Computed values

Calculations on Al2SbBi [P-4m2] with LDA yield a calculated largest energy gap near the Fermi level of 0.601 eV and a calculated energy of the lowest unoccupied state relative to the highest occupied state of 0.601 eV. Calculations on a sheet of Sn2SSe2Te [#6] (2 layers) with r2SCAN+D3(BJ) yield a cleavage energy of 0.30 J m-2. Calculations on ZrGe2SiO8 [#6] with rigid-ion Morse (force field) yield a volume of 9.9 Å3/atom. Calculations on Fe [#139] with GGA-PBE yield a lattice parameter a of 2.418 Å and a lattice constant c of 3.684 Å.